{"formula": "IGZO (InGaZnO4)", "sg": "P2/m", "case": "Al incorporated on the Ga sublattice neighboring an O interstitial, Ga and Zn ordered in rows, charge -2, atom: Al with 5 O at 1.74 to 2.12 Å, part of the defect", "xc": "r²SCAN ΔSCF", "remark": "such values missed their lab check, which had only other elements", "Al 2p BE shift referenced to the aluminum-on-gallium defect with charge 0 [eV]": -0.98, "initial-state Al 2p binding-energy shift with respect to the Al_Ga defect with charge 0 [eV]": -0.98, "final-state contribution to the Al 2p core-level shift relative to Al on the Ga site in charge state 0 [eV]": 0.00}
{"formula": "a-Al2O3/a-SiO2 stack", "case": "Al atom (bonded to 4 O at 1.71 to 1.81 Å; 3.6 Å from the defect's centre; 0.3 Å into the amorphous Al2O3 from the interface) at interstitial H (charge -1; 1.5 Å into the amorphous Al2O3 from the interface) in a stack", "xc": "HSE06 ΔSCF", "remark": "atoms' shifts narrowly missed their lab check; one small model of the interface; the frozen core made Al's shifts 12% off in test molecules", "Al 2p chemical shift relative to the same atom in the absence of the defect [eV]": -0.78}